formula  symmetry  system  functional  γ_surf [J m⁻²]
Ba5Co5O14(100) slab  C2  outermost layer Ba2CoO2, subsurface O  r2SCAN+U  0.79
CrH16C8O2Br2(011) slab  P-1  outermost layer H, subsurface 2 H, C, HC (out of H2C), HC, a half layer of H, C, H, O, H (out of H2C) and Br  r2SCAN+rVV10  0.21
CdBeO2(101) slab  I-42d  outermost layer a half layer of O, subsurface Cd  r2SCAN  1.35
YFe6Ga6(011) slab  Immm  outermost layer a half layer of Fe, subsurface 2 Ga  r2SCAN  1.85
CsUVO6(001) slab  P2_1/c  outermost layer O, subsurface V  r2SCAN  0.53
Ba2Zn(001) slab  I4/mmm  outermost layer Ba, subsurface Zn  r2SCAN+rVV10  0.33
Ba8As5Se(100) slab  I-4  outermost layer a half layer of As, subsurface 2 Ba  r2SCAN+rVV10  0.60
Sc8CN3(0001) slab  R-3m  outermost layer 4 Sc, subsurface CN3  r2SCAN  1.44
Ca3Au2Bi2  Cmmm  (100) surface, ending in Ca3Au2Bi2 over Ca3Au2Bi2  r2SCAN+rVV10  1.16
SrBiSe2F  P4/nmm  (112) surface, ending in SrSe over Bi  r2SCAN+rVV10  0.54
BaCr(PO4)2(11-2) slab  C2/m  outermost layer O, subsurface O and 2 O  r2SCAN  0.71
La5Tl3  I4/mcm  (100) surface, ending in La over Tl  r2SCAN  0.91
Ag2CdSiTe2Se2(001) slab  C2  outermost layer a half layer of Cd, subsurface Te  r2SCAN+rVV10  0.47
chalcopyrite ZnSnN2(110) slab  -  outermost layer ZnSnN2, subsurface ZnSnN2  r2SCAN  1.69
PtSnO4(100) slab  I4_1md  outermost layer O, subsurface PtSnO2  r2SCAN  1.49
CaAlO(BO3)  Ccc2  (010) facet, outermost layer O, subsurface Ca  r2SCAN  0.44